Computed values

[r²SCAN+rVV10] PdH2S4O14 [No. 14]: energy of formation = -1.18 eV per atom
[r2SCAN] Ga12CrDy4 [No. 229]: states at the Fermi level = 0.31 per eV per atom
[r2SCAN] SnSrB12 [No. 225]: energy above hull = 102 meV/atom, cohesive energy = 5.83 eV/atom, density = 3.79 g/cm³, formation energy with spin-orbit coupling = -0.159 eV/atom
[r²SCAN+rVV10] La8GeAs3Se4 [No. 166]: mean interband ε2 from 800 to 2500 nm = 1.3
[r²SCAN+rVV10] RbSn3Cl7 [C2/m]: nearest neighbours (Sn–Cl) = 2.80 Å, nearest neighbours (Rb–Cl) = 3.21 Å
[r²SCAN+rVV10 shifted to the HSE06 gap] OF2 [No. 62]: onset of direct absorption at 1 per μm = 5.88 eV, computed onset above band gap = 0.33 eV, onset of direct absorption at 10 per μm = 7.70 eV, direct absorption at 589 nm = 0.00 per μm, efficiency of an ideal solar cell 0.5 μm thick by direct absorption = 0.0 %
[r2SCAN] Pr3Pt3Sb4 [I-43d]: states at the Fermi level = 0.70 per eV per atom
[r2SCAN] Zn3Pt2Sc [No. 191]: width of hyperbolic range = 0.00 eV, mean interband ε2 from 800 to 2500 nm = 20
[r²SCAN+rVV10] RbGdSe2 [R-3m]: electron mass (in the ab plane) = 0.59 m_e, electron mass (along c) = 0.79 m_e
[r2SCAN] SnRh2Mg4Si [No. 187]: width of hyperbolic range = 0.22 eV, mean interband ε2 from 800 to 2500 nm = 17
[r²SCAN+rVV10] TmDyH2Cl4 [No. 187] (remark: 4f levels left out): energy above hull = 2 meV/atom, density = 5.21 g/cm³
[HSE06] MnRbCsCl4 [No. 11]: computed least direct gap = 5.29 eV
[r2SCAN] InTl2Fr [No. 11]: states at the Fermi level = 0.49 per eV per atom
[HSE06] SrPt(BO3)2 [R-3]: computed least direct gap = 4.23 eV, computed band gap with spin-orbit coupling = 4.03 eV, computed least direct gap with spin-orbit coupling = 4.20 eV
[r²SCAN+rVV10] C11H19NO4 [No. 1]: field gradient Vzz (N) = -9.83 ×10²¹ V/m², field gradient's asymmetry (N) = 0.03, quadrupole coupling size (N) = 4.86 MHz, highest NQR line (N) = 3.68 MHz
[r2SCAN] Ni7GaP2 [I4/mmm]: states at the Fermi level per eV per atom of its element (Ni 3d) = 0.52, states at the Fermi level per eV per atom of its element (Ga 4s) = 0.056, states at the Fermi level per eV per atom of its element (Ga 4p) = 0.15, states at the Fermi level per eV per atom of its element (P 3p) = 0.35
[r²SCAN+rVV10] SnBa2Te2Se2 [No. 11], 119Sn Mössbauer spectrum: isomer shift against CaSnO3 or SnO2 (Sn) = 1.60 mm/s, quadrupole splitting (Sn) = 0.16 mm/s, field gradient Vzz (Sn) = -1.93 ×10²¹ V/m², field gradient's asymmetry (Sn) = 0.36
[r2SCAN] YbRhC2O6 [No. 2]: magnetisation = 0.10 T, spin polarisation at Fermi level = 100 %
[r²SCAN+rVV10] AmKS2 [No. 166]: colour CIELAB (L*) = 54, colour CIELAB (a*) = -5, colour CIELAB (b*) = 5, colour CIELAB (C*) = 7
[r²SCAN+rVV10] In2CdTe3Se [No. 1]: band centre from the valence band top (filled shells, Te 5s) = -10.64 eV, electrons per atom (filled shells, Te 5p) = 4.5, band centre from the valence band top (filled shells, Te 5p) = -2.00 eV, electrons per atom (filled shells, Se 4p) = 4.7, band centre from the valence band top (filled shells, Se 4p) = -2.42 eV
[r²SCAN with spin–orbit coupling] C2H3AgN4 [No. 15]: r2SCAN gap with the coupling = 3.53 eV
[r2SCAN] Ir3Ni2Co [No. 12]: mean Bader basin volume (Co) = 10.0 Å³, mean Bader basin volume (Ni) = 10.4 Å³, mean Bader basin volume (Ir) = 15.3 Å³
[r²SCAN+U] Sr(VO)2(PO4)2·4H2O [No. 9]: electrons per atom (filled shells, O 2p) = 5.0, band centre from the valence band top (filled shells, O 2p) = -4.51 eV
[HSE06] CuAg4Cl8 [No. 12]: sizes of the largest moments within atomic spheres (Cu) = 0.62 μB, sizes of the largest moments within atomic spheres (Ag) = 0.35 μB, sizes of the largest moments within atomic spheres (Cl) = 0.24 μB